Simulation summary

Crystal & Symmetry & System & Theory & Remark & Result \\
\hline
bixbyite In2O3 & Ia-3 & Co on In's site, on the In site with 6 O neighbours at a mean 2.18 Å, net spin 1 μB at charge +1 and 2 μB at charge 0, in a metastable form at charge 0 & DD-r2SCAN & a lower electronic state was found & ΔQ (+1/0) 2.24 amu^½ Å; largest shift in atomic position between the relaxed +1 and 0 charge states 0.26 Å \\
V_O near the interface of orthorhombic Hf$_{0.5}$Zr$_{0.5}$O$_{2}$ with its (100) face on amorphous Al$_{2}$O$_{3}$ & - & layer: amorphous Al$_{2}$O$_{3}$, distance from interface 2: 3.9 Å, bonded atoms: 3 Al & HSE06 hybrid DFT & one site in one model; a nearby site is lower; a lower state of another sort isn't counted; includes a wider rearrangement of the stack; not converged with the cell's size; a lower structure may be missing; this method missed its lab check; includes rebonding & ΔQ (+2/0) 18.4 amu^½ Å \\